Q: What does PET-OMat-S (machine-learned potential) give for ordered Ge0.75Si0.25 [Cm]?
A: The volume is 22.9 Å³ per atom.

Q: What does SevenNet-0 (machine-learned potential) give for BaSrHf2O6 [P4/mmm]?
A: The volume is 14.5 Å³ per atom.

Task: estimate the r2SCAN result for ordered CdS0.75Te0.25 [P3m1].
Answer: volume 27.7 Å³ per atom

Q: What does r2SCAN give for CoNi3Ag4Cu8 [P3m1]?
A: The volume is 12.9 Å³ per atom.

Q: What does PBE+D3(BJ) give for MoVS4 [Pmma]?
A: The volume is 16.8 Å³ per atom.

Task: estimate the MACE-MPA-0 (machine-learned potential) result for Sr2ZrTiO6 [I4/m].
Answer: volume 13.3 Å³ per atom

Task: estimate the PBE result for ordered Ge0.5Si0.5O2 [P21].
Answer: volume 15.5 Å³ per atom

Q: What does PET-OMat-S+D3(BJ) (machine-learned potential) give for InAl2As2Sb [Cm]?
A: The volume is 26.4 Å³ per atom.

Q: What does PET-OMat-S (machine-learned potential) give for In2Sb2SeTe5 [Cm]?
A: The volume is 34.3 Å³ per atom.

Task: estimate the PBEsol result for NiRu3Si8 [Pm-3m].
Answer: volume 14.3 Å³ per atom

Task: estimate the PET-OMat-S (machine-learned potential) result for La4CuNiO8 [Cmmm].
Answer: volume 14.6 Å³ per atom

Task: estimate the PBE result for MnFeS2O8 [C2/m].
Answer: volume 12.2 Å³ per atom